DFT results

PET-MAD-S 1.6 (machine-learned potential) gives monoclinic In2GaAsPSb in No. 8 a min. optical phonon freq. at Γ (imag. as negative) of 55.03 cm⁻¹. PBEsol gives zinc-blende silicon carbide ((111) in-plane biaxial strain of -0.5%) a min. optical phonon freq. at Γ (imag. as negative) of 793.0 cm⁻¹.